When MgFeO2 (P4/mmm) is calculated with LDA (remark: doubtful: it includes the strain energy of another functional's geometry), the ΔHf is -1.9 eV atom⁻¹.
We ran PW91 on orthorhombic NiGe (Pnma) and found that its ΔHf is -0.3 eV atom⁻¹.
When AuAlSb4O12 (P2/m) is calculated with PBE, the ΔHf is -1.2 eV atom⁻¹.
When Fe2PtPd (P4/mmm) is calculated with PBEsol (remark: doubtful: it includes the strain energy of another functional's geometry), the ΔHf is -0.1 eV atom⁻¹.